First-principles data

Al0.0625Ga0.9375As/GaAs0.75P0.25 on In0.125Ga0.875P(110) by HSE06 with spin–orbit coupling -> barrier height for electrons going from Al0.0625Ga0.9375As to GaAs0.75P0.25 0.112 eV, barrier height for holes going from Al0.0625Ga0.9375As to GaAs0.75P0.25 0.129 eV, theoretical band gap of Al0.0625Ga0.9375As 1.38 eV, theoretical band gap of GaAs0.75P0.25 1.62 eV
Zn0.5625Mg0.4375S0.6875Se0.3125/Ge heterojunction grown on Ge(110) by HSE06 with spin–orbit coupling (remark: this method failed a lab check: barrier for electrons) -> barrier height for electrons going from Zn0.5625Mg0.4375S0.6875Se0.3125 to Ge -0.145 eV
Ga0.375Al0.625N/AlN heterojunction grown on GaN(0001) by HSE06 with spin–orbit coupling -> barrier height for electrons going from Ga0.375Al0.625N to AlN 0.618 eV, theoretical band gap of Ga0.375Al0.625N 4.31 eV, theoretical band gap of AlN 5.08 eV
Al0.0625Ga0.9375As0.75P0.25/AlAs heterojunction grown on GaAs(001) by HSE06 with spin–orbit coupling -> barrier height for electrons going from Al0.0625Ga0.9375As0.75P0.25 to AlAs -0.0736 eV, barrier height for holes going from Al0.0625Ga0.9375As0.75P0.25 to AlAs 0.477 eV, theoretical band gap of Al0.0625Ga0.9375As0.75P0.25 1.57 eV, theoretical band gap of AlAs 1.97 eV
In0.1875Al0.75Ga0.0625As0.9375P0.0625/AlAs heterojunction grown on GaAs(110) by HSE06 with spin–orbit coupling -> barrier height for electrons going from In0.1875Al0.75Ga0.0625As0.9375P0.0625 to AlAs -0.0388 eV, barrier height for holes going from In0.1875Al0.75Ga0.0625As0.9375P0.0625 to AlAs 0.220 eV, theoretical band gap of In0.1875Al0.75Ga0.0625As0.9375P0.0625 1.79 eV, theoretical band gap of AlAs 1.97 eV
Zn0.6875Mg0.3125Se/ZnSe on GaAs(001) by HSE06 with spin–orbit coupling -> barrier height for electrons going from Zn0.6875Mg0.3125Se to ZnSe -0.0438 eV, barrier height for holes going from Zn0.6875Mg0.3125Se to ZnSe -0.229 eV, theoretical band gap of Zn0.6875Mg0.3125Se 2.59 eV, theoretical band gap of ZnSe 2.32 eV
Si0.125Ge0.875/Si0.71875Ge0.28125 on Si(001) by HSE06 with spin–orbit coupling -> barrier height for electrons going from Si0.125Ge0.875 to Si0.71875Ge0.28125 -0.243 eV, barrier height for holes going from Si0.125Ge0.875 to Si0.71875Ge0.28125 0.624 eV, theoretical band gap of Si0.125Ge0.875 0.534 eV, theoretical band gap of Si0.71875Ge0.28125 0.915 eV
Ga0.5In0.5P/Al0.625In0.375As heterojunction grown on GaAs(001) by HSE06 with spin–orbit coupling -> barrier height for electrons going from Ga0.5In0.5P to Al0.625In0.375As 0.0635 eV, barrier height for holes going from Ga0.5In0.5P to Al0.625In0.375As -0.289 eV, theoretical band gap of Ga0.5In0.5P 1.94 eV, theoretical band gap of Al0.625In0.375As 1.72 eV
Cd0.4375Zn0.5625Se/Zn0.4375Cd0.3125Mg0.25Se heterojunction grown on Zn0.625Cd0.375Se(001) by HSE06 with spin–orbit coupling -> barrier height for electrons going from Cd0.4375Zn0.5625Se to Zn0.4375Cd0.3125Mg0.25Se 0.200 eV, barrier height for holes going from Cd0.4375Zn0.5625Se to Zn0.4375Cd0.3125Mg0.25Se 0.189 eV, theoretical band gap of Cd0.4375Zn0.5625Se 1.80 eV, theoretical band gap of Zn0.4375Cd0.3125Mg0.25Se 2.19 eV
Ge0.59375Si0.40625/Ge0.09375Si0.90625 heterojunction grown on Si0.5Ge0.5(001) by HSE06 with spin–orbit coupling -> barrier height for electrons going from Ge0.59375Si0.40625 to Ge0.09375Si0.90625 -0.453 eV, barrier height for holes going from Ge0.59375Si0.40625 to Ge0.09375Si0.90625 0.317 eV, theoretical band gap of Ge0.59375Si0.40625 0.955 eV, theoretical band gap of Ge0.09375Si0.90625 0.819 eV
Si0.75Ge0.25/Si0.875Ge0.125 on Si(001) by HSE06 with spin–orbit coupling -> barrier height for electrons going from Si0.75Ge0.25 to Si0.875Ge0.125 -0.0451 eV, barrier height for holes going from Si0.75Ge0.25 to Si0.875Ge0.125 0.131 eV, theoretical band gap of Si0.75Ge0.25 0.935 eV, theoretical band gap of Si0.875Ge0.125 1.02 eV
CdSe/MgSe heterojunction grown on CdS0.9375Te0.0625(001) by HSE06 with spin–orbit coupling -> barrier height for electrons going from CdSe to MgSe 1.30 eV, barrier height for holes going from CdSe to MgSe 0.916 eV, theoretical band gap of CdSe 1.31 eV, theoretical band gap of MgSe 3.53 eV
In0.25Ga0.75P/GaAs0.125P0.875 on GaAs(001) by HSE06 with spin–orbit coupling -> barrier height for electrons going from In0.25Ga0.75P to GaAs0.125P0.875 -0.164 eV, barrier height for holes going from In0.25Ga0.75P to GaAs0.125P0.875 -0.140 eV, theoretical band gap of In0.25Ga0.75P 1.92 eV, theoretical band gap of GaAs0.125P0.875 1.61 eV
CdS0.625Se0.375/Hg0.1875Cd0.8125S on InP(001) by HSE06 with spin–orbit coupling -> barrier height for electrons going from CdS0.625Se0.375 to Hg0.1875Cd0.8125S -0.184 eV, barrier height for holes going from CdS0.625Se0.375 to Hg0.1875Cd0.8125S 0.175 eV, theoretical band gap of CdS0.625Se0.375 1.74 eV, theoretical band gap of Hg0.1875Cd0.8125S 1.73 eV
Al0.75Ga0.25As0.875Sb0.125/In0.125Ga0.875As0.625Sb0.375 on InP(001) by HSE06 with spin–orbit coupling -> barrier height for electrons going from Al0.75Ga0.25As0.875Sb0.125 to In0.125Ga0.875As0.625Sb0.375 -0.433 eV, barrier height for holes going from Al0.75Ga0.25As0.875Sb0.125 to In0.125Ga0.875As0.625Sb0.375 -0.490 eV, theoretical band gap of Al0.75Ga0.25As0.875Sb0.125 1.52 eV, theoretical band gap of In0.125Ga0.875As0.625Sb0.375 0.596 eV
β-Al0.75Ga1.25O3/β-Al1.25Ga0.75O3 on β-Al0.75Ga1.25O3(−201) by a dielectric-dependent hybrid with spin–orbit coupling -> barrier height for electrons going from β-Al0.75Ga1.25O3 to β-Al1.25Ga0.75O3 0.477 eV, theoretical band gap of β-Al0.75Ga1.25O3 5.95 eV, theoretical band gap of β-Al1.25Ga0.75O3 6.58 eV
Ga0.25Al0.75N/Al0.875In0.125N heterojunction grown on Al0.5Ga0.5N(0001) by HSE06 with spin–orbit coupling -> barrier height for electrons going from Ga0.25Al0.75N to Al0.875In0.125N -0.310 eV, theoretical band gap of Ga0.25Al0.75N 4.79 eV, theoretical band gap of Al0.875In0.125N 4.42 eV
GaSb/Ga0.125In0.875As heterojunction grown on GaSb(001) by HSE06 with spin–orbit coupling -> barrier height for electrons going from GaSb to Ga0.125In0.875As -0.881 eV, barrier height for holes going from GaSb to Ga0.125In0.875As 0.510 eV, theoretical band gap of GaSb 0.589 eV, theoretical band gap of Ga0.125In0.875As 0.218 eV
Ge0.125Si0.875/Ge0.28125Si0.71875 heterojunction grown on Si(110) by HSE06 with spin–orbit coupling -> barrier height for electrons going from Ge0.125Si0.875 to Ge0.28125Si0.71875 0.0296 eV, barrier height for holes going from Ge0.125Si0.875 to Ge0.28125Si0.71875 -0.170 eV, theoretical band gap of Ge0.125Si0.875 1.02 eV, theoretical band gap of Ge0.28125Si0.71875 0.876 eV
Na0.5K0.5TaO3/SrHf0.25Zr0.75O3 heterojunction grown on Ca0.5Pb0.5HfO3(001) by a dielectric-dependent hybrid with spin–orbit coupling (remark: this method failed a lab check: barrier for electrons) -> barrier height for electrons going from Na0.5K0.5TaO3 to SrHf0.25Zr0.75O3 1.82 eV
Al0.5In0.5Sb/GaSb heterojunction grown on Al0.25Ga0.75Sb(001) by HSE06 with spin–orbit coupling -> barrier height for electrons going from Al0.5In0.5Sb to GaSb -0.425 eV, barrier height for holes going from Al0.5In0.5Sb to GaSb -0.104 eV, theoretical band gap of Al0.5In0.5Sb 1.09 eV, theoretical band gap of GaSb 0.560 eV
Ge/Ge0.34375Si0.65625 heterojunction grown on Ge(110) by HSE06 with spin–orbit coupling -> barrier height for electrons going from Ge to Ge0.34375Si0.65625 -0.245 eV, barrier height for holes going from Ge to Ge0.34375Si0.65625 0.390 eV, theoretical band gap of Ge 0.716 eV, theoretical band gap of Ge0.34375Si0.65625 0.861 eV
Si/Si0.625Ge0.34375Sn0.03125 on Si(001) by HSE06 with spin–orbit coupling -> barrier height for electrons going from Si to Si0.625Ge0.34375Sn0.03125 0.101 eV, barrier height for holes going from Si to Si0.625Ge0.34375Sn0.03125 -0.471 eV, theoretical band gap of Si 1.12 eV, theoretical band gap of Si0.625Ge0.34375Sn0.03125 0.753 eV
In0.5Ga0.5P/In0.1875Al0.25Ga0.5625P on GaAs(001) by HSE06 with spin–orbit coupling -> barrier height for electrons going from In0.5Ga0.5P to In0.1875Al0.25Ga0.5625P -0.0337 eV, barrier height for holes going from In0.5Ga0.5P to In0.1875Al0.25Ga0.5625P 0.0313 eV, theoretical band gap of In0.5Ga0.5P 1.94 eV, theoretical band gap of In0.1875Al0.25Ga0.5625P 1.94 eV